Calculated properties

optB88-vdW//rev-vdW-DF2 gives the loss of one H atom from adsorbed C$_2$H$_5$ to the Ru(0001) surface, leaving CH$_3$CH* and H* (remark: not checked against measurements) a reaction energy at infinite separation of the adsorbed species of -0.38 eV. r2SCAN+rVV10//rev-vdW-DF2 predicts that the reaction CH3OH* + O* → CH3O* + OH* on W(110) (remark: not checked against measurements) has a reaction energy at infinite separation of the adsorbed species of -0.26 eV. optB88-vdW//r2SCAN+rVV10 predicts that the reaction HfCl4 → HfCl3* + Cl* on bare Cu(110) (1.08 nm² cell) (remark: not checked against measurements) has a reaction energy before product desorption, relative to the separated reactants, with the surface annealed of -1.36 eV. r2SCAN+rVV10 predicts that the reaction O-H* + Ru(C6H6)(chd) → O-Ru(C6H6)(chd·H)* (Ru(C6H6)(chd) = (benzene)(1,3-cyclohexadiene)ruthenium) on amorphous SiO2 with 4.1 OH per nm² (1.45 nm² cell) (remark: not checked against measurements; one patch of a glass that a learned potential made; the slab has a lower form) has an energy change of reaction from isolated reactants to adsorbed products of -1.37 eV. PBE0-D3(BJ) on r2SCAN+rVV10 geometries gives the reaction Si-O + HCl → Si-Cl + H-O of one molecule with one Si-O bond in porous carbon-doped oxide (SiCOH) with a methyl-to-silicon ratio of 2:3 (Si$_{27}$C$_{18}$O$_{45}$H$_{54}$ supercell) (minimum from a search over such bonds) (remark: the same calculation in r2SCAN+rVV10 missed its lab check on reaction energies; the glass is a bond-switching model) an energy of reaction from the separated gas molecule and glass, negative when energetically favored of -0.25 eV. rev-vdW-DF2 gives the reaction BC* → B* + C* on Mo(321) (remark: not checked against measurements) a reaction energy at infinite separation of the adsorbed species of 0.53 eV. RPBE//rev-vdW-DF2 gives the dissociation of adsorbed SiN into adsorbed N and Si on Al/Rh-terminated RhAl(110) (remark: not checked against measurements) a reaction energy at infinite separation of the adsorbed species of 0.63 eV. ωB97M-V//r2SCAN+rVV10 predicts that the reaction [C4H9O3P]H* + Hf(NMe2)4 → [C4H9O3P]Hf(NMe2)3* + HNMe2 (Hf(NMe2)4 = tetrakis(dimethylamido)hafnium) at a full inhibitor layer of butylphosphonic acid (bound by BuPO3H2 + OH* → PC4H10O3* + H2O; 3.3 per nm²), less one molecule per cell, on amorphous HfO$_2$ surface bearing 6.7 OH groups per nm² (lateral cell area: 1.19 nm²) (remark: not checked against measurements; one patch of a glass that a learned potential made) has an energy change of reaction from isolated reactants to adsorbed products of -2.20 eV and a reaction energy from the separated reactants to the separated products of -1.12 eV. r2SCAN+rVV10 gives the reaction Ru(EtCp)2 → C14H17Ru* + H* (by C-H scission, on the surface's metal atoms; Ru(EtCp)2 = bis(ethylcyclopentadienyl)ruthenium) at a full inhibitor layer of thiophene (bound by thiophene → C4H3S* + ½ H2; 3.9 per nm²), less one molecule per cell, on TiN(100) (clean surface) (lateral cell area: 1.78 nm²) (remark: not checked against measurements; other bonds change too) an energy change of reaction from isolated reactants to adsorbed products of 0.13 eV. rev-vdW-DF2 on r2SCAN+rVV10 geometries predicts that the reaction Si-O + H2 → Si-H + H-O of one molecule with one Si-O bond in phosphosilicate glass with one P to eight Si (modelled as Si32P4O74) (lowest found in a search over such bonds) (remark: the same calculation in r2SCAN+rVV10 missed its lab check on reaction energies; the glass is a bond-switching model) has an energy of reaction from the separated gas molecule and glass, negative when energetically favored of 0.66 eV. optB88-vdW//rev-vdW-DF2 gives the Langmuir–Hinshelwood step acac(a) + CH$_3$CH$_2$OH(a) → Hacac(a) + CH$_3$CH$_2$O(a) over Co(0001) (Hacac: acetylacetone (enol), acac: acetylacetonate) (remark: not checked against measurements) a reaction energy at infinite separation of the adsorbed species of -0.14 eV. RPBE//rev-vdW-DF2 predicts that the reaction SiH2F* → SiH2* + F* on Ir(211) (remark: not checked against measurements; a pose with a barely broken bond is lower) has a reaction energy at infinite separation of the adsorbed species of 0.35 eV. RPBE//rev-vdW-DF2 gives the elementary step SiBrI$_3$* → SiI$_3$* + Br* on the Si-terminated (210) surface of TiSi (cell with b < c < a) (remark: not checked against measurements; an adsorbate has partly split) a reaction energy at infinite separation of the adsorbed species of -0.53 eV. r2SCAN+rVV10//rev-vdW-DF2 gives Ta(HI)(NH)I$_2$* dissociation into Ta(NH)I$_2$* + HI* on the nitrogen-terminated (10$\bar{1}$1) surface of ε-TaN (remark: this method puts whole depositions too far uphill) a reaction energy at infinite separation of the adsorbed species of -1.10 eV. optB88-vdW//rev-vdW-DF2 predicts that CH$_2$CHCH$_2$ dissociation into CH$_2$CH and CH$_2$ on the Si-terminated (011) surface of PtSi (lattice axes b < a < c) (remark: not checked against measurements) has a reaction energy at infinite separation of the adsorbed species of 0.74 eV. ωB97M-V//r2SCAN+rVV10 gives the reaction SiMe3(NMe2) → SiMe3* + NMe2* (opening one of the surface's Si-Si bonds; SiMe3(NMe2) = (dimethylamino)trimethylsilane) on Si(100) (2×1) reconstructed surface with every dimer atom capped by one H (lateral cell area: 1.18 nm²) (remark: not checked against measurements) an energy change of reaction from isolated reactants to adsorbed products of -0.12 eV. optB88-vdW//rev-vdW-DF2 predicts that CH$_3$OH(ads) → CH$_3$O(ads) + H(ads) on Si-terminated CoSi$_2$(111) (remark: not checked against measurements) has a reaction energy at infinite separation of the adsorbed species of -0.70 eV. optB88-vdW//rev-vdW-DF2 gives the formation of cyclo[CH(SiCl)CHCHCHCH]* and Cl* from cyclo[CH(SiCl$_2$)CHCHCHCH]* on the Si termination of MnP-type RhSi(011) (lattice constants b < a < c) (remark: not checked against measurements) a reaction energy at infinite separation of the adsorbed species of 0.10 eV. rev-vdW-DF2 predicts that Al(CH$_3$)I* → AlI* + CH$_3$* on Al-terminated Al$_3$Ta(110) (remark: this method puts whole depositions too far uphill; the surface itself rearranges) has a reaction energy at infinite separation of the adsorbed species of 0.59 eV. r2SCAN+rVV10//rev-vdW-DF2 gives the loss of one F atom from adsorbed CFC(O)O to the Rh(211) surface, leaving CC(O)O* and F* (remark: not checked against measurements; the slab's lower magnetic state isn't used) a reaction energy at infinite separation of the adsorbed species of -1.16 eV. optB88-vdW//rev-vdW-DF2 gives the reaction iPr-dad* → CH3CH(CH3)NCHCHNC(CH3)CH3* + H* on Al/Ni-terminated NiAl(110) (iPr-dad: 1,4-diisopropyl-1,4-diazabutadiene) (remark: not checked against measurements) a reaction energy at infinite separation of the adsorbed species of 0.27 eV. rev-vdW-DF2 gives the reaction Mo((CH3)3CN)2(N(CH3)2)(NH2)* → Mo((CH3)3CN)2(NH2)* + N(CH3)2* on Mo/N-terminated β-Mo2N(001) (remark: this method puts whole depositions too far uphill; the program warned about an electronic state) a reaction energy at infinite separation of the adsorbed species of 0.66 eV. HSE06-D3(BJ)//r2SCAN+rVV10 gives the etch step (*N)3Si(NH2) + HF(g) + HF(g) → (*N)2SiF(NH2) + *NH + HF(g) (HF breaking the Si-N back bond, with a second HF as the proton's relay) on NH$_2$/NH-terminated β-Si$_3$N$_4$(10$\bar{1}$0) (4.5 NH$_2$/nm², 4.5 NH/nm²) (periodic slab with a lateral area of 1.32 nm²) (remark: not checked against measurements) a reaction energy from separated reactants to separated products of -0.31 eV, a reaction energy from separated reactants to separated products at the most favorable site found of -0.64 eV and a reaction energy ΔE$_r$ (free reactants to adsorbed products, desorption excluded) of -1.19 eV. RPBE//rev-vdW-DF2 predicts that Al(N(CH$_3$)$_2$)3Cl* → Al(N(CH$_3$)$_2$)3* + Cl* on the Al/Sc-terminated Al$_3$Sc(111) surface (remark: this method puts whole depositions too far uphill) has a reaction energy at infinite separation of the adsorbed species of -0.30 eV.